Calculated properties

* Gd(NO3)(OH)2 (P21): r2SCAN+rVV10 magnitude of CQ(N) 0.404 MHz, max. NQR freq. (N) 0.392 MHz
* YNi4Cd (F-43m): r²SCAN real permittivity ε′ at 633 nm -12, ε2 at 633 nm 18
* La3AsO3 (R-3): r²SCAN calculated bandgap 0.80 eV
* AgIn6Sn2 (C2/m): r²SCAN absorptive part of the interband relative permittivity at 3 eV 7.6, absorptive part of the interband relative permittivity at 5 eV 1.7
* Na2NiFeF7 (Imma): r2SCAN+U magnetization 0.25 T; vs expt.: saturation moment per atom = 0.136 μB (weberite type)
* Ca5PdAg4 (P4/mmm): r²SCAN second-order elastic constant C11 68.6 GPa, second-order elastic constant C12 30.1 GPa, second-order elastic constant C13 34.0 GPa, second-order elastic constant C33 61.5 GPa, second-order elastic constant C44 21.1 GPa, second-order elastic constant C66 20.5 GPa
* BiCoSe2 (R-3m): r²SCAN Drude plasma frequency 4.74 eV, root-mean-square Fermi velocity 11.4 ×10⁵ m/s, resistivity–mean free path product (ρλ) 25.4 ×10⁻¹⁶ Ω m², minimum plasma energy ħω_p 1.46 eV, maximum Drude plasma frequency 5.71 eV, ρλ along the most favorable axis 17.6 ×10⁻¹⁶ Ω m²
* CsBe2TiF8 (P-1): r2SCAN+U Vzz(Cs) 10.0 ×10²¹ V/m², ηQ(Cs) 0.06, magnitude of CQ(Cs) 0.833 MHz, max. NQR freq. (Cs) 0.178 MHz, Vzz(Be) -0.39 ×10²¹ V/m², ηQ(Be) 0.21
* RuC4O4F6 (P-1): r2SCAN+rVV10 magnetization 0.064 T
* YNi4 (C2/m): r²SCAN formation energy per atom -0.30 eV atom⁻¹
* CrRu4Al3 (P4/mmm): r²SCAN volume 13.2 Å³ per atom
* Cs2CuScBr6 (Fm-3m): r2SCAN+rVV10 calculated minimum direct band gap 2.08 eV